Simulation summary

We ran r2SCAN shifted to the HSE06 gap on monoclinic CmSiS3 (P2_1/c) and found that its refractive index at long wavelengths is 2.46, its electronic permittivity is 6.07, its refractive index at 589 nm is 2.57, its birefringence at long wavelengths is 0.016, its birefringence at 589 nm is 0.018 and its Abbe number is 17.

We ran r2SCAN shifted to the HSE06 gap on monoclinic Sr3Ce2HfN6 (C2/m) and found that its refractive index at long wavelengths is 2.78, its electronic permittivity is 7.73, its refractive index at 589 nm is 3.42, its birefringence at long wavelengths is 0.236, its birefringence at 589 nm is 0.336 and its onset of direct absorption at 1 per μm is 1.91 eV.

We ran r2SCAN shifted to the HSE06 gap on tetragonal Li6ZnO4 (P4_2/nmc) and found that its refractive index at long wavelengths is 1.68, its electronic permittivity is 2.81, its refractive index at 589 nm is 1.70, its birefringence at long wavelengths is 0.027, its birefringence at 589 nm is 0.029 and its Abbe number is 45.

When Mo3Te4Se2 (P-6m2) is calculated with r2SCAN+rVV10 shifted to the HSE06 gap, the refractive index at long wavelengths is 3.80, the electronic permittivity is 14.5, the refractive index at 589 nm is 4.87, the birefringence at long wavelengths is 0.882, the birefringence at 589 nm is 1.517 and the onset of direct absorption at 1 per μm is 1.39 eV.

When rhombohedral Ta2W2O11 (R-3m) is calculated with r2SCAN+rVV10 shifted to the HSE06 gap, the refractive index at long wavelengths is 2.01, the electronic permittivity is 4.02, the refractive index at 589 nm is 2.06, the birefringence at long wavelengths is 0.022, the birefringence at 589 nm is 0.022 and the Abbe number is 26.

When monoclinic SrY2Te4 (P2/m) is calculated with r2SCAN+rVV10 shifted to the HSE06 gap, the refractive index at long wavelengths is 2.63, the electronic permittivity is 6.94, the refractive index at 589 nm is 3.04, the birefringence at long wavelengths is 0.159, the birefringence at 589 nm is 0.359 and the onset of direct absorption at 1 per μm is 2.52 eV.

Experiment gives ZnGeP2 (I-42d) a refractive index of 3.09 (chalcopyrite), an electronic permittivity of 10.07 (chalcopyrite) and a size of the birefringence of 0.04 (at 10600 nm). When chalcopyrite ZnGeP2 (I-42d) is calculated with r2SCAN shifted to the HSE06 gap, the refractive index at long wavelengths is 3.16, the electronic permittivity is 9.96, the refractive index at 589 nm is 3.60, the birefringence at long wavelengths is 0.022, the birefringence at 589 nm is 0.054 and the onset of direct absorption at 1 per μm is 2.37 eV.

We ran r2SCAN shifted to the HSE06 gap + SOC on tetragonal HgGaAlTe4 (I-4) and found that its refractive index at long wavelengths is 2.98, its electronic permittivity is 8.89, its refractive index at 589 nm is 3.62, its birefringence at long wavelengths is 0.047, its birefringence at 589 nm is 0.056 and its onset of direct absorption at 1 per μm is 1.77 eV.

We ran r2SCAN shifted to the HSE06 gap + SOC on rhombohedral BiScSe3 (R3m) and found that its refractive index at long wavelengths is 3.61, its electronic permittivity is 13.0, its refractive index at 589 nm is 4.08, its birefringence at long wavelengths is 0.249, its birefringence at 589 nm is 0.036 and its onset of direct absorption at 1 per μm is 0.73 eV.

When CoGa(BO3)2 (R-3) is calculated with r2SCAN+U shifted to the HSE06 gap, the refractive index at long wavelengths is 2.00, the electronic permittivity is 3.99, the refractive index at 589 nm is 2.05, the birefringence at long wavelengths is 0.123, the birefringence at 589 nm is 0.137 and the Abbe number is 27.

When orthorhombic Sc3AlTe6 (Cmc2_1) is calculated with r2SCAN+rVV10 shifted to the HSE06 gap, the refractive index at long wavelengths is 3.21, the electronic permittivity is 10.3, the refractive index at 589 nm is 3.93, the birefringence at long wavelengths is 0.082, the birefringence at 589 nm is 0.196 and the onset of direct absorption at 1 per μm is 1.62 eV.

When trigonal HfTi2S6 (P-31m) is calculated with r2SCAN+rVV10 shifted to the HSE06 gap, the refractive index at long wavelengths is 3.33, the electronic permittivity is 11.1, the refractive index at 589 nm is 3.97, the birefringence at long wavelengths is 0.618, the birefringence at 589 nm is 0.635 and the onset of direct absorption at 1 per μm is 1.60 eV.

When monoclinic RbAm(CO3)2 (C2/c) is calculated with r2SCAN shifted to the HSE06 gap, the refractive index at long wavelengths is 1.66, the electronic permittivity is 2.75, the refractive index at 589 nm is 1.68, the birefringence at long wavelengths is 0.104, the birefringence at 589 nm is 0.115 and the Abbe number is 33.

We ran r2SCAN+rVV10 shifted to the HSE06 gap on orthorhombic Cs2ZrSe3 (Cmcm) and found that its refractive index at long wavelengths is 2.23, its electronic permittivity is 4.95, its refractive index at 589 nm is 2.59, its birefringence at long wavelengths is 0.199, its birefringence at 589 nm is 0.811 and its onset of direct absorption at 1 per μm is 2.15 eV.

When tetragonal Cs2AgCdF6 (I4/mmm) is calculated with r2SCAN shifted to the HSE06 gap, the refractive index at long wavelengths is 1.70, the electronic permittivity is 2.90, the refractive index at 589 nm is 1.81, the birefringence at long wavelengths is 0.160, the birefringence at 589 nm is 0.253 and the onset of direct absorption at 1 per μm is 2.57 eV.

When orthorhombic ScSeAt (Pmmn) is calculated with r2SCAN+rVV10 shifted to the HSE06 gap, the refractive index at long wavelengths is 2.60, the electronic permittivity is 6.74, the refractive index at 589 nm is 2.98, the birefringence at long wavelengths is 0.174, the birefringence at 589 nm is 0.328 and the onset of direct absorption at 1 per μm is 2.30 eV.

When cubic Ba3Fe2O5Br2 (I2_13) is calculated with r2SCAN+U shifted to the HSE06 gap, the refractive index at long wavelengths is 1.87, the electronic permittivity is 3.50, the refractive index at 589 nm is 1.91, the Abbe number is 29, the onset of direct absorption at 1 per μm is 4.50 eV and the calculated onset above band gap is 0.02 eV.

When monoclinic ErP3O9 (Cc) is calculated with r2SCAN shifted to the HSE06 gap, the refractive index at long wavelengths is 1.55, the electronic permittivity is 2.41, the refractive index at 589 nm is 1.56, the birefringence at long wavelengths is 0.014, the birefringence at 589 nm is 0.015 and the Abbe number is 79.

We ran r2SCAN shifted to the HSE06 gap on K2AmF6 (Immm) and found that its refractive index at long wavelengths is 1.50, its electronic permittivity is 2.26, its refractive index at 589 nm is 1.52, its birefringence at long wavelengths is 0.057, its birefringence at 589 nm is 0.061 and its Abbe number is 57.

When Pd2S3 (Cmcm) is calculated with r2SCAN+rVV10 shifted to the HSE06 gap, the refractive index at long wavelengths is 3.30, the electronic permittivity is 10.9, the refractive index at 589 nm is 4.72, the birefringence at long wavelengths is 0.530, the birefringence at 589 nm is 1.298 and the onset of direct absorption at 1 per μm is 1.58 eV.

We ran r2SCAN+rVV10 shifted to the HSE06 gap on monoclinic Rb3Ho2YS6 (C2/m) and found that its refractive index at long wavelengths is 2.14, its electronic permittivity is 4.60, its refractive index at 589 nm is 2.24, its birefringence at long wavelengths is 0.081, its birefringence at 589 nm is 0.102 and its Abbe number is 16.

We ran r2SCAN+U shifted to the HSE06 gap on hexagonal FeInO3 (P63/mmc) and found that its refractive index at long wavelengths is 2.11, its electronic permittivity is 4.47, its refractive index at 589 nm is 2.20, its birefringence at long wavelengths is 0.029, its birefringence at 589 nm is 0.039 and its Abbe number is 16.

We ran r2SCAN+rVV10 shifted to the HSE06 gap on monoclinic C4H7N3O2 (P2_1/c) and found that its refractive index at long wavelengths is 1.74, its electronic permittivity is 3.04, its refractive index at 589 nm is 1.78, its birefringence at long wavelengths is 0.381, its birefringence at 589 nm is 0.429 and its Abbe number is 25.

When monoclinic Cs2RaI4 (C2/m) is calculated with r2SCAN+rVV10 shifted to the HSE06 gap, the refractive index at long wavelengths is 1.82, the electronic permittivity is 3.30, the refractive index at 589 nm is 1.86, the birefringence at long wavelengths is 0.024, the birefringence at 589 nm is 0.025 and the Abbe number is 25.

When trigonal Na14Mn2O9 (P-3) is calculated with r2SCAN+U shifted to the HSE06 gap, the refractive index at long wavelengths is 1.70, the electronic permittivity is 2.89, the refractive index at 589 nm is 1.84, the birefringence at long wavelengths is 0.003, the birefringence at 589 nm is 0.004 and the onset of direct absorption at 1 per μm is 2.00 eV.

We ran r2SCAN shifted to the HSE06 gap on tetragonal Ti2Pd2GaSb (I-42d) and found that its refractive index at long wavelengths is 4.59, its electronic permittivity is 21.1, its refractive index at 589 nm is 4.97, its birefringence at long wavelengths is 0.019, its birefringence at 589 nm is 0.035 and its onset of direct absorption at 1 per μm is 1.13 eV.

We ran r2SCAN+U shifted to the HSE06 gap on trigonal ZnCo2F6 (P-31m) and found that its refractive index at long wavelengths is 1.55, its electronic permittivity is 2.42, its refractive index at 589 nm is 1.57, its birefringence at long wavelengths is 0.036, its birefringence at 589 nm is 0.038 and its Abbe number is 64.

When Sr2RuH6 (Fm-3m) is calculated with r2SCAN shifted to the HSE06 gap, the refractive index at long wavelengths is 2.01, the electronic permittivity is 4.03, the refractive index at 589 nm is 2.06, the Abbe number is 27, the onset of direct absorption at 1 per μm is 4.17 eV and the calculated onset above band gap is 0.52 eV.

When orthorhombic TlAlTiO4 (Imm2) is calculated with r2SCAN shifted to the HSE06 gap, the refractive index at long wavelengths is 1.87, the electronic permittivity is 3.50, the refractive index at 589 nm is 1.91, the birefringence at long wavelengths is 0.043, the birefringence at 589 nm is 0.047 and the Abbe number is 29.

We ran r2SCAN shifted to the HSE06 gap on Cs2KReO4 (I-4) and found that its refractive index at long wavelengths is 1.87, its electronic permittivity is 3.51, its refractive index at 589 nm is 1.93, its birefringence at long wavelengths is 0.061, its birefringence at 589 nm is 0.056 and its Abbe number is 19.

When monoclinic Bi2MgHfO6 (P2_1/c) is calculated with r2SCAN shifted to the HSE06 gap, the refractive index at long wavelengths is 2.34, the electronic permittivity is 5.46, the refractive index at 589 nm is 2.42, the birefringence at long wavelengths is 0.055, the birefringence at 589 nm is 0.060 and the Abbe number is 21.

We ran r2SCAN shifted to the HSE06 gap on cubic LiTl2AlF6 (Fm-3m) and found that its refractive index at long wavelengths is 1.75, its electronic permittivity is 3.08, its refractive index at 589 nm is 1.78, its Abbe number is 35, its onset of direct absorption at 1 per μm is 5.51 eV and its calculated onset above band gap is 0.00 eV.